When the gas-phase ion-pair formation e⁻ + HfCl3(NHMe) → HfCl2(NHMe)⁺ + Cl⁻ + e⁻ is calculated with CCSD(T)//ωB97X-D3(BJ) (remark: not checked against measurements), the minimum energy thermochemically required for the reaction at 0 K is 8.68 eV.
We ran r2SCAN-D4//ωB97X-D3(BJ) on the gas-phase dissociative electron attachment e⁻ + S(O)H2 → S(O)H + H⁻ (remark: not checked against measurements) and found that its minimum energy thermochemically required for the reaction at 0 K is 1.62 eV.
When the gas-phase dissociative electron attachment e⁻ + MoO2(OEt) → MoO2⁻ + OEt is calculated with r2SCAN-D4//ωB97X-D3(BJ) (remark: not checked against measurements; a structure keeps a stray imaginary mode), the minimum energy thermochemically required for the reaction at 0 K is 2.40 eV.
We ran r2SCAN-D4//ωB97X-D3(BJ) on dissociative electron attachment to gas-phase PtF₆ yielding PtF₅⁻ + F (remark: not checked against measurements) and found that its minimum energy thermochemically required for the reaction at 0 K is -2.29 eV.
When the gas-phase dissociative electron attachment e⁻ + Sn(tBu)(NMe2) → Sn(tBu)⁻ + NMe2 is calculated with B2GP-PLYP-D3(BJ)//ωB97X-D3(BJ) (remark: not checked against measurements), the minimum energy thermochemically required for the reaction at 0 K is 1.70 eV.
When the gas-phase dissociative electron attachment e⁻ + CF2=C=CF2 → C3F3 + F⁻ (parent molecule: tetrafluoroallene) is calculated with PBE0-D3(BJ)//ωB97X-D3(BJ) (remark: not checked against measurements), the minimum energy thermochemically required for the reaction at 0 K is 1.76 eV.
When dissociative electron attachment to gas-phase CFCl₃ yielding F⁻ and CCl₃ is calculated with r2SCAN-D4//ωB97X-D3(BJ) (remark: not checked against measurements), the minimum energy thermochemically required for the reaction at 0 K is 1.06 eV.
When the gas-phase dissociative ionization e⁻ + HfCl(OEt) → Hf(OEt) + Cl⁺ + 2 e⁻ is calculated with r2SCAN-D4//ωB97X-D3(BJ) (remark: not checked against measurements; the spin-orbit correction may lower a closed shell slightly too much), the minimum energy thermochemically required for the reaction at 0 K is 18.31 eV.
We ran r2SCAN-D4//ωB97X-D3(BJ) on the gas-phase dissociative ionization e⁻ + SiF3(SMe) → SiF3 + SMe⁺ + 2 e⁻ (remark: not checked against measurements) and found that its minimum energy thermochemically required for the reaction at 0 K is 12.89 eV.
When the gas-phase dissociative ionization e⁻ + AlMe(nPr) → AlMe + nPr⁺ (rearranged) + 2 e⁻ is calculated with ωB97M-V//ωB97X-D3(BJ) (remark: not checked against measurements), the minimum energy thermochemically required for the reaction at 0 K is 8.62 eV.
When the gas-phase ion-pair formation e⁻ + BH3(SMe2) → BH2(SMe2)⁺ + H⁻ + e⁻ is calculated with r2SCAN-D4//ωB97X-D3(BJ) (remark: not checked against measurements), the minimum energy thermochemically required for the reaction at 0 K is 9.19 eV.
We ran PBE0-D3(BJ)//ωB97X-D3(BJ) on the S⁺ + I⁻ ion-pair channel in gas-phase electron–SI collisions (remark: not checked against measurements) and found that its minimum energy thermochemically required for the reaction at 0 K is 9.77 eV.
When the gas-phase dissociative electron attachment e⁻ + MoCl4(NCMe) → MoCl3(NCMe)⁻ + Cl (NCMe: acetonitrile) is calculated with r2SCAN-D4//ωB97X-D3(BJ) (remark: not checked against measurements), the minimum energy thermochemically required for the reaction at 0 K is 1.43 eV.
We ran r2SCAN-D4//ωB97X-D3(BJ) on the gas-phase dissociative ionization e⁻ + BH2(OSiMe3) → BH2 + OSiMe3⁺ (rearranged) + 2 e⁻ (remark: not checked against measurements) and found that its minimum energy thermochemically required for the reaction at 0 K is 12.37 eV.
When the process SiF₂(NH₂)₂(g) + e⁻ → SiF(NH₂)₂(g) + F⁺(g) + 2e⁻ is calculated with CCSD(T)//ωB97X-D3(BJ) (remark: not checked against measurements), the minimum energy thermochemically required for the reaction at 0 K is 24.45 eV.
When the gas-phase dissociative electron attachment e⁻ + TeCl(OEt) → Te(OEt) + Cl⁻ is calculated with ωB97M-V//ωB97X-D3(BJ) (remark: not checked against measurements), the minimum energy thermochemically required for the reaction at 0 K is -0.85 eV.
When dissociative electron attachment to gas-phase SiHFBr yielding SiHBr⁻ + F is calculated with CCSD(T)//ωB97X-D3(BJ) (remark: not checked against measurements), the minimum energy thermochemically required for the reaction at 0 K is 3.77 eV.
When gas-phase dissociative attachment (e + In(SiH₃) → SiH₃ + In⁻) is calculated with PBE0-D3(BJ)//ωB97X-D3(BJ) (remark: not checked against measurements; an atom's spin-orbit lowering may be too small), the minimum energy thermochemically required for the reaction at 0 K is 1.65 eV.
We ran CCSD(T)//ωB97X-D3(BJ) on dissociative electron attachment to gas-phase GaCl(OH)₂ yielding Cl⁻ and Ga(OH)₂ (remark: not checked against measurements) and found that its minimum energy thermochemically required for the reaction at 0 K is 0.80 eV.
We ran B2GP-PLYP-D3(BJ)//ωB97X-D3(BJ) on the gas-phase ion-pair formation e⁻ + ClO2 → ClO⁺ + O⁻ + e⁻ (remark: not checked against measurements) and found that its minimum energy thermochemically required for the reaction at 0 K is 11.83 eV.
When the gas-phase dissociative ionization e⁻ + InCl(NMe2)2 → InCl(NMe2)⁺ (as loosely held pieces) + NMe2 + 2 e⁻ is calculated with ωB97M-V//ωB97X-D3(BJ) (remark: not checked against measurements), the minimum energy thermochemically required for the reaction at 0 K is 7.53 eV.
We ran PBE0-D3(BJ)//ωB97X-D3(BJ) on the gas-phase ion-pair formation e⁻ + MgH(OEt) → Mg(OEt)⁺ + H⁻ + e⁻ (remark: not checked against measurements) and found that its minimum energy thermochemically required for the reaction at 0 K is 9.56 eV.
When the gas-phase ion-pair formation e⁻ + AcOnBu → CH3CH2CH2CH2OCO⁺ + CH3⁻ + e⁻ (parent molecule: butyl acetate) is calculated with B2GP-PLYP-D3(BJ)//ωB97X-D3(BJ) (remark: not checked against measurements), the minimum energy thermochemically required for the reaction at 0 K is 10.73 eV.
We ran PBE0-D3(BJ)//ωB97X-D3(BJ) on the gas-phase ion-pair formation e⁻ + GaCl2(Me-amd) → GaCl(Me-amd)⁺ + Cl⁻ + e⁻ (Me-amd: N,N'-dimethylacetamidinato) (remark: not checked against measurements) and found that its minimum energy thermochemically required for the reaction at 0 K is 6.99 eV.